DFT results

We ran r2SCAN with HSE06 band edges + a polaron self-interaction correction on Sc substituting for Al in w-aluminum nitride (remark: less sure for a partly filled d or f shell; the host's gap may be too narrow) and found that its ε(+1/0) − E<sub>v</sub> is 0.14 eV and its donor ionization energy (+1/0) is 5.46 eV. We ran HISS on P substituting for O in monoclinic hafnia (P2<sub>1</sub>/c, monoclinic) (on the O site with 3 Hf neighbours at a mean 2.08 Å, net spin 0 μB at charge +1 and 1 μB at charge 0) (remark: it has rearranged away from the named sites; one charge is never the lowest (negative U); this method missed its lab check) and found that its ε(+1/0) − E<sub>v</sub> is 4.33 eV and its donor ionization energy (+1/0) is 2.25 eV. When a pair made of C substituting for Si and a H interstitial in beta-silicon nitride (P6<sub>3</sub>/m, hexagonal) (in its lowest form at each charge) is calculated with DFT-HSE06 (remark: not checked against measurements), the ε(+1/−1) − E<sub>v</sub> is 2.87 eV, the pressure coefficient of the (+1/-1) charge transition level with respect to the valence band edge is 0 meV/GPa and the d[E<sub>C</sub> − ε(+1/-1)]/dP is 14 meV/GPa. We ran HISS on Te on O's site in beta-Ga2O3 (C2/m) (on the O site with 3 Ga neighbours at a mean 1.91 Å, net spin 1 μB at charge +5 and 0 μB at charge +4) (remark: it has rearranged away from the named sites; one charge is never the lowest (negative U); the same atoms are lower as another defect; an unsure charge correction; this method missed its lab check) and found that its ε(+5/+4) − E<sub>v</sub> is 1.56 eV and its E<sub>c</sub> − ε(+5/+4) is 3.83 eV. When a Fe interstitial in cuprite copper(I) oxide is calculated with DFT-HSE06 (remark: a lower state may be missing; spin-orbit coupling matters here, and is left out; less sure for a partly filled d or f shell; the guest may have taken a host atom's site; this method missed its lab check), the ε(+2/+1) − E<sub>v</sub> is 0.53 eV and the E<sub>c</sub> − ε(+2/+1) is 1.50 eV. We ran r2SCAN with HSE06 band edges on P substituting for F in tetragonal magnesium fluoride (remark: an unsure finite-size correction; the host's gap may be too narrow) and found that its ε(+4/+3) − E<sub>v</sub> is 2.59 eV, its E<sub>c</sub> − ε(+4/+3) is 6.88 eV, its ε(+3/+2) − E<sub>v</sub> is 3.51 eV, its E<sub>c</sub> − ε(+3/+2) is 5.96 eV, its ε(+2/+1) − E<sub>v</sub> is 4.64 eV and its E<sub>c</sub> − ε(+2/+1) is 4.83 eV. We ran DFT-r2SCAN on a pair made of an In vacancy and an O vacancy in IGZO (P2/m, monoclinic) (with its cations ordered, on the In site with 6 O neighbours at a mean 2.19 Å and the O site with 3 In + 1 Zn neighbours at a mean 2.12 Å, net spin 1 μB at charge 0 and 0 μB at charge -1) (remark: this method missed its lab check) and found that its acceptor ionization energy (0/−1) is 0.31 eV and its E<sub>c</sub> − ε(0/−1) is 1.48 eV. When Ni on Si's site in 3C-SiC (F-43m) (net spin 0 μB at charge +2 and 1 μB at charge +1) is calculated with DD-r2SCAN, the ε(+2/+1) − E<sub>v</sub> is 0.20 eV and the E<sub>c</sub> − ε(+2/+1) is 2.40 eV. When Mg on Si's site in α-quartz SiO2 (P3221) (net spin 0 μB at charge 0 and 1 μB at charge -1) is calculated with DD-r2SCAN (remark: it has rearranged away from the named sites), the acceptor ionization energy (0/−1) is 3.42 eV and the E<sub>c</sub> − ε(0/−1) is 7.16 eV. We ran DFT-r2SCAN on P substituting for O in B4 zinc oxide (in its lowest form at each charge) (remark: not checked against measurements) and found that its acceptor ionization energy (0/−1) is 1.01 eV, its pressure coefficient of the (0/-1) charge transition level with respect to the valence band edge is -3 meV/GPa and its d[E<sub>C</sub> − ε(0/-1)]/dP is 13 meV/GPa. In experiments on ZnO (P63mc), the defect level above the valence band is 127 meV (for P, acceptor, photoluminescence). We ran DFT-HSE06 on Pd_Mo defect in a free-standing 2H-MoTe<sub>2</sub> monolayer (remark: the defect holds the carrier little better than the perfect sheet does; such values missed their lab check) and found that its ε(−1/−2) − E<sub>v</sub> is 1.73 eV, its E<sub>c</sub> − ε(−1/−2) is -0.16 eV and its (-1/-2) charge transition level relative to the vacuum level is -3.49 eV. We ran DD-RSH-CAM on Y on Ta's site in ferroelectric LiTaO3 (R3c) and found that its ε(−1/−2) − E<sub>v</sub> is 2.13 eV and its E<sub>c</sub> − ε(−1/−2) is 4.49 eV. We ran r2SCAN with HSE06 band edges + a polaron self-interaction correction on Y substituting for Si in zircon-type hafnium silicate (remark: less sure for a partly filled d or f shell; the host's gap may be too narrow; the carriers probably lie mostly on the host's atoms; this method missed its lab check) and found that its acceptor ionization energy (0/−1) is 2.22 eV and its E<sub>c</sub> − ε(0/−1) is 5.03 eV. We ran DD-RSH-CAM on Ru substituting for Al in Al<sub>7</sub>InN<sub>8</sub> (Cm, monoclinic) (an ordered alloy, on the 4b site with 4 N neighbours at a mean 1.90 Å) (remark: less sure for a partly filled d or f shell) and found that its acceptor ionization energy (0/−1) is 3.35 eV, its E<sub>c</sub> − ε(0/−1) is 1.88 eV, its ε(−1/−2) − E<sub>v</sub> is 4.76 eV and its E<sub>c</sub> − ε(−1/−2) is 0.46 eV. We ran DD-r2SCAN on a pair made of substitutional Sn and a H interstitial in diamond-cubic germanium (net spin 1 μB at charge 0 and 0 μB at charge -1) (remark: one charge is never the lowest (negative U)) and found that its acceptor ionization energy (0/−1) is 0.23 eV and its E<sub>c</sub> − ε(0/−1) is 0.48 eV. We ran rev-vdW-DF2 on substrate-free 1L h-BN with one adsorbed Sb atom (remark: such values missed their lab check) and found that its ε(+1/0) − E<sub>v</sub> is 0.05 eV, its (+1/0) charge transition level relative to the vacuum level is -5.92 eV, its acceptor ionization energy (0/−1) is 3.80 eV and its (0/-1) charge transition level relative to the vacuum level is -2.17 eV.